Calculated properties

Within M08-HX, tellurium substituting for selenium (next to 1 Ga) in LaGaSe2 (lanthanum gallium selenide) (Pm, #6) (4.17% Te) (remark: doubtful: differences from other cells or methods may come from unequal k-meshes, smearings or other settings) is found to have a calculated largest Eg near the Fermi energy of 3.117 eV and a calculated E_LUMO − E_HOMO of 3.117 eV. Iron substituting for aluminum (4-fold site) in theta-Al2O3 (1 in 16) was studied in PBEsol, where its net spin magnetisation per cell equals 5 μ_B and its maximum spin magnetic moment on a single atom equals 3.651 μ_B. Pb substituting for Cr (14-fold site) in Cr (Pm-3n) (1 in 32) was studied in r2SCAN+SOC (remark: doubtful: it includes the strain energy of another functional's geometry), where its substitution energy equals 3.5 eV. A (100) slab of YSc4N5 (yttrium scandium nitride) (I4/m, #87) (7.2 Å film) was studied in PBEsol, where its specific surface energy equals 1.7 J m-2. Within r2SCAN, the neutral copper interstitial in Cr3AgO8 (chromium silver oxide) (P-1, #2) (36-atom cell) is found to have a net spin magnetisation per cell of 10 μ_B and a maximum spin magnetic moment on a single atom of 2.445 μ_B. A neutral phosphorus-on-gallium antisite (site 5 of 6) in ordered GaP0.5Sb0.5 (P1, #1) (24-atom cell, from the pure elements) was studied in PBEsol, where its defect formation enthalpy ΔHf equals 1.8 eV. Within r2SCAN, a neutral tellurium-on-scandium antisite (site 2 of 2) in Sc6As5Te (C2/m, #12) (36-atom cell, from the pure elements) is found to have a defect formation enthalpy ΔHf of 5.7 eV. A (001) film of intermetallic ScHfNi (about 8 Å thick (on the ordered crystal's own axes), with Lu for the outermost Sc) was studied in TASK, where its work function equals 2.5 eV. Within HSE12s, the neutral nitrogen interstitial in ScLa2Te2S2 (I4/mmm, #139) (35-atom cell) is found to have a DOS within ~0.4 eV of EF of 0.312 states/eV per atom. Within PBEsol+SOC, the (110) surface of MnIr4 (I4/m) (8.5 Å film) (remark: not the ground state) is found to have a magnetic moment of 0.6 μ_B/atom. Within LDA, AgInSe2 (silver indium selenide) (R-3m, #166) (remark: doubtful: it includes the strain energy of another functional's geometry) is found to have a formation energy per atom of -0.3 eV/atom. As measured, AgInSe2 (I-42d) has a formation enthalpy of -241.8 kJ/mol, or -0.6265 eV/atom. Within PBEsol, ZrCaAsPO8 (Cm, #8) is found to have a formation energy per atom of -2.6 eV/atom. Cs2AgCuO4 (Amm2) was studied in r2SCAN, where its V/N equals 23 Å³/atom. Iron substituting for cobalt (site 4 of 8) in intermetallic Co4NiCu (P3m1, #156) (12.5% Fe) was studied in r2SCAN+rVV10, where its DOS within ~0.4 eV of EF equals 0.744 states/eV per atom, its spin polarisation of the electronic states near the Fermi level equals -63.78 %, its net spin magnetisation per cell equals 16.36 μ_B and its maximum spin magnetic moment on a single atom equals 2.788 μ_B. Within revTPSS, TiIrSi (titanium iridium silicide) (Pnma, #62) (remark: doubtful: the average over energy may be far from the value at the Fermi level itself, and can even change the other way) is found to have a DOS within ~0.4 eV of EF of 0.636 states/eV per atom. intermetallic Pd2Sn (Pnma, #62) was studied in PBEsol, where its DOS within ~0.4 eV of EF equals 0.354 states/eV per atom.